Computed values

At the r2SCAN+rVV10 level, the reaction O-H* + MoOCl4 → O-MoOCl3* + HCl at a full inhibitor layer of acetic acid (bound by AcOH + OH* → C2H3O2* + H2O; 3.4 per nm²), less one molecule per cell, on a-SiO2 with a surface OH coverage of 4.1 per nm² (1.45 nm² cell) (remark: not checked against measurements; one patch of a glass that a learned potential made; the slab has a lower form) shows an ETS − E(separated reactants) of 0.20 eV, a barrier height measured from the adsorbed state of 1.17 eV, a transition-state destabilization by the inhibitor (positive if raised), inhibited minus uninhibited surface at their respective best sites of 0.64 eV, a reaction energy from the separated reactants to the adsorbed products of -0.53 eV and an overall reaction energy, separated reactants to separated products of -0.24 eV.